Computed values

[r2SCAN+rVV10] MoSeS (P-3m1): exfoliation energy = 21.0 meV/Å², exfoliation energy = 64 meV/atom, exfoliation energy from a better stacking = 22.9 meV/Å², layer step in vacuum level = 0.74 eV
[r2SCAN+rVV10] Br1 F1 I1 U1 (R3m): exfoliation energy = 12.7 meV/Å², exfoliation energy = 49 meV/atom, layer ionisation energy = 4.65 eV
[r2SCAN+rVV10] S3 Te1 Ti2 (Pm): exfoliation energy = 19.2 meV/Å², exfoliation energy = 67 meV/atom, layer states at Fermi level = 0.24 per eV per atom, layer band overlap = 0.25 eV, layer step in vacuum level = 0.29 eV
[r2SCAN+rVV10] Ba1 F12 V2 (C2): exfoliation energy = 10.3 meV/Å², exfoliation energy = 15 meV/atom, layer ionisation energy = 10.40 eV, layer electron affinity = 6.90 eV, layer thickness between outermost nuclei = 7.74 Å
[r2SCAN+rVV10] Pd1 Se3 Sn4 (Pm): exfoliation energy = 31.6 meV/Å², exfoliation energy = 66 meV/atom, exfoliation energy from a better stacking = 33.6 meV/Å², layer states at Fermi level = 0.20 per eV per atom, layer step in vacuum level = 0.73 eV
[r2SCAN+rVV10] Al1 Se3 Y1 (Cmc2₁): exfoliation energy = 14.6 meV/Å², exfoliation energy = 39 meV/atom, layer ionisation energy = 6.67 eV, layer electron affinity = 4.35 eV, layer thickness between outermost nuclei = 7.85 Å
[r2SCAN+rVV10] As2 Hg1 Sn2 (R3̄m): exfoliation energy = 39.6 meV/Å², exfoliation energy = 111 meV/atom, exfoliation energy from a better stacking = 45.1 meV/Å², layer states at Fermi level = 0.26 per eV per atom, layer work function = 4.96 eV
[r2SCAN+rVV10] Sr3Rh (Cmcm): exfoliation energy = 47.9 meV/Å², exfoliation energy = 255 meV/atom, layer states at Fermi level = 0.46 per eV per atom, layer work function = 2.73 eV, layer thickness between outermost nuclei = 4.29 Å
[r2SCAN+rVV10] Mn1 S4 Ta1 (Pmn2₁): exfoliation energy = 21.2 meV/Å², exfoliation energy = 69 meV/atom, exfoliation energy from a better stacking = 21.6 meV/Å², layer states at Fermi level = 0.27 per eV per atom, layer work function = 5.49 eV
[r2SCAN+rVV10] Sb1 Se3 Y1 (P2₁/m): exfoliation energy = 16.5 meV/Å², exfoliation energy = 48 meV/atom, layer ionisation energy = 5.89 eV
[r2SCAN+rVV10] Cd1 I2 (P3m1): exfoliation energy = 12.6 meV/Å², exfoliation energy = 66 meV/atom, layer ionisation energy = 6.64 eV
[r2SCAN+rVV10] C₁₄H₁₆CuN₂O₆ (P2₁/c): exfoliation energy = 21.5 meV/Å², exfoliation energy = 33 meV/atom, exfoliation energy without relaxing the layer = 27.8 meV/Å², layer ionisation energy = 4.94 eV
[r2SCAN+rVV10] InOF (Pmmn): exfoliation energy = 38.3 meV/Å², exfoliation energy = 87 meV/atom, layer ionisation energy = 8.20 eV, layer electron affinity = 5.21 eV
[r2SCAN+rVV10] Bi5 O9 Sr1 (P1): exfoliation energy = 31.3 meV/Å², exfoliation energy = 57 meV/atom, exfoliation energy without relaxing the layer = 42.0 meV/Å², layer step in vacuum level = 0.69 eV
[r2SCAN+rVV10] Ba1 Br8 Ca3 (R3̄m): exfoliation energy = 10.0 meV/Å², exfoliation energy = 57 meV/atom, layer ionisation energy = 7.88 eV, layer electron affinity = 2.50 eV
[r2SCAN+rVV10] Sn2 Te3 (R3̄m): exfoliation energy = 21.3 meV/Å², exfoliation energy = 66 meV/atom, exfoliation energy from a better stacking = 22.7 meV/Å², layer states at Fermi level = 0.51 per eV per atom, layer work function = 4.92 eV
[r2SCAN+rVV10] F12 Sr1 V2 (P4̄m2): exfoliation energy = 9.4 meV/Å², exfoliation energy = 17 meV/atom, layer ionisation energy = 10.28 eV, layer electron affinity = 6.93 eV
[r2SCAN+rVV10] C₁₈H₁₀FeN₆Ni (Pnnm): exfoliation energy = 27.9 meV/Å², exfoliation energy = 36 meV/atom, layer ionisation energy = 3.79 eV, layer electron affinity = 1.97 eV
[r2SCAN+rVV10] Sr2RhGe (R3m): exfoliation energy = 45.0 meV/Å², exfoliation energy = 178 meV/atom, layer states at Fermi level = 0.83 per eV per atom, layer work function = 2.79 eV, layer net moment = 0.38 μB per formula unit
[r2SCAN+U+rVV10] MnSnBr4 (C2/m): exfoliation energy = 11.4 meV/Å², exfoliation energy = 56 meV/atom, exfoliation energy from a better stacking = 11.9 meV/Å², layer ionisation energy = 6.30 eV
[r2SCAN+rVV10] Cu1 Sb1 Se3 (Cmc2₁): exfoliation energy = 24.3 meV/Å², exfoliation energy = 62 meV/atom, exfoliation energy from a better stacking = 25.3 meV/Å², layer states at Fermi level = 0.80 per eV per atom, layer work function = 5.66 eV
[r2SCAN+rVV10] Cr1 Se4 Ti1 (P2/m): exfoliation energy = 22.1 meV/Å², exfoliation energy = 78 meV/atom, layer states at Fermi level = 0.32 per eV per atom, layer work function = 5.93 eV, layer net moment = 2.42 μB per formula unit
[r2SCAN+rVV10] Ca1 P2 Sn2 (P6₃/mmc): exfoliation energy = 10.6 meV/Å², exfoliation energy = 28 meV/atom, exfoliation energy from a better stacking = 23.0 meV/Å²
[r2SCAN+rVV10] Br2 Cl1 In1 (C2): exfoliation energy = 11.2 meV/Å², exfoliation energy = 53 meV/atom, layer ionisation energy = 7.79 eV, layer electron affinity = 3.98 eV